Calculated properties

The reaction MoCl5 → MoCl4* + Cl* at a full inhibitor layer of acetone (bound by acetone → C3H5O* + ½ H2; 3.4 per nm²) on clean TiN (100) facet (lateral cell area: 1.78 nm²) was studied in optB88-vdW//r²SCAN+rVV10 (remark: not checked against measurements), where its energy of the adsorbed products relative to the separated reactants equals -3.22 eV.
Within rev-vdW-DF2//r²SCAN+rVV10, the reaction Mo(cht)(CO)2* + H2 → Mo(cht)(CO)(H2)* + CO (with further changes of bonds) on non-crystalline HfO2 (OH coverage 6.7 nm⁻²) carrying the Mo(cht)(CO)2* fragment of Mo(cht)(CO)3 → Mo(cht)(CO)2* + CO (lateral cell area: 1.19 nm²) (remark: not checked against measurements; one patch of a glass that a learned potential made; other bonds change too; the precursor's own reaction is doubtful; the reference surface relaxed to a lower form; the surface rearranged as it relaxed) is found to have a ΔE, separated reactants → separated products of 1.45 eV and a gaseous product desorption energy of -0.04 eV.
The reaction Mo(cht)(CO)3 → Mo(cht)(CO)2* + CO* (Mo(cht)(CO)3 = tricarbonyl(cycloheptatriene)molybdenum) at a full inhibitor layer of butylphosphonic acid (bound by BuPO3H2 → PC4H10O3* + ½ H2; 5.4 per nm²), less one molecule per cell, on clean W(110) (lateral cell area: 1.48 nm²) was studied in rev-vdW-DF2//r²SCAN+rVV10 (remark: not checked against measurements; a spectator ligand has slipped on or left its metal; the reference layer relaxed to a lower form), where its energy of the adsorbed products relative to the separated reactants equals 0.30 eV.
Within rev-vdW-DF2//r²SCAN+rVV10, the reaction [C3H3N2]* + Ru(tmm)(CO)3 → [C3H3N2]Ru(tmm)(CO)2* + CO (Ru(tmm)(CO)3 = tricarbonyl(trimethylenemethane)ruthenium) at a full inhibitor layer of imidazole (bound by imidazole → C3H3N2* + ½ H2; 4.4 per nm²) on clean Ru(0001) (lateral cell area: 1.57 nm²) (remark: not checked against measurements) is found to have an energy of the adsorbed products relative to the separated reactants of 0.27 eV.
Within r²SCAN+rVV10, the reaction Mo(CO)3(cht·H)* + H2 → MoH(CO)3* + cht·H2 on methylated amorphous SiO2 (a model of SiOCH), with 2.8 Si-CH3 and 1.4 OH per nm², carrying the product of O-H* + Mo(cht)(CO)3 → O-Mo(CO)3(cht·H)* (lateral cell area: 1.45 nm²) (remark: not checked against measurements; one patch of a glass that a learned potential made; the precursor's own reaction is doubtful; the slab may have a lower form) is found to have an energy of the adsorbed products relative to the separated reactants of -0.24 eV, a ΔE, separated reactants → separated products of 0.82 eV, an E(separated products) − E(separated reactants), with the surface annealed of 0.61 eV and a gaseous product desorption energy of 1.06 eV.
Within r²SCAN+rVV10, the reaction [C3H7O]* + HfCl4 → Cl* + [C3H7O]HfCl3 at a full inhibitor layer of isopropanol (bound by iPrOH → C3H7O* + ½ H2; 3.4 per nm²) on clean Cu(111) (lateral cell area: 1.48 nm²) (remark: not checked against measurements) is found to have a ΔE, separated reactants → separated products of -0.90 eV.
The reaction N-H* + Ru(dmpd)2 → N-Ru(dmpd)* + Hdmpd (Ru(dmpd)2 = bis(2,4-dimethylpentadienyl)ruthenium) on amorphous Si3N4 with 4.3 NH2 and 4.3 NH per nm² (1.16 nm² cell) was studied in HSE06-D3(BJ)//r²SCAN+rVV10 (remark: not checked against measurements; its edge-sharing tetrahedra may be unusually reactive; one patch of a glass that a learned potential made; the slab has a lower form), where its E(separated products) − E(separated reactants), with the surface annealed equals 0.46 eV.
The reaction Ru(EtCp)(dmpd) → C14H19Ru* + H* (by C-H scission, on the surface's metal atoms; Ru(EtCp)(dmpd) = (2,4-dimethylpentadienyl)(ethylcyclopentadienyl)ruthenium) on bare cubic TaN(100), distorted (1.54 nm² cell) was studied in RPBE//r²SCAN+rVV10 (remark: not checked against measurements; its electronic state is in doubt; other bonds change too; the ideal slab's distortion is peculiar to this cell), where its energy of the adsorbed products relative to the separated reactants equals 0.49 eV.